- clean m-HfO2(001), surface Hf atom (bonded to 4 O and 2 H; 0.9 Å below the adsorbate-free surface's top heavy atom) beside reacted SiH3(NiPr2) (split into C6H16NSi (on Hf and O) and H (on Hf)), 0.95 nm⁻² coverage: r²SCAN ΔSCF on r²SCAN+rVV10 geometries (remark: its lab check passed, but had no case like this; the surface is metastable, as it has a lower form; its calibration, in a metal, may not carry over; other products may be lower; less sure for a transition metal in a compound) Hf 4f7/2 binding energy (referenced to the vacuum level of the adsorbate-free surface, calibrated to one measured line) 21.97 eV